Simulation summary

HfTiO4 (hafnium titanate) (space group Pmn21, no. 31), (100)-oriented surface, thickness t = 5.8 Å
functional: DFT-PBEsol
average distance from each atom to its closest neighbor: 1.834 Å
film thickness (nucleus to nucleus): 5.150 Å
shortest interatomic distance: 1.799 Å

InPbTe2, (110) thin film, slab thickness ca. 13 Å, Miller indices {100} in the underlying cubic lattice, Ge substitution at the outermost Pb positions
functional: DFT-PBEsol
average distance from each atom to its closest neighbor: 2.943 Å
height difference Δz between the highest and lowest atoms: 9.626 Å
distance from a substituent to the closest unsubstituted atom of the slab: 2.742 Å

In2PSb, (11-20) thin film, thickness: approx. 8 Å, indexing: ordered cell, substitution: N for outermost P
functional: DFT-PBE
average distance from each atom to its closest neighbor: 2.428 Å
height difference Δz between the highest and lowest atoms: 6.928 Å
distance from a substituent to the closest unsubstituted atom of the slab: 2.182 Å

lautite (CuAsS), (010)-oriented surface, thickness t = 5.6 Å
functional: DFT-r2SCAN
average distance from each atom to its closest neighbor: 2.193 Å
film thickness (nucleus to nucleus): 4.059 Å
shortest interatomic distance: 2.149 Å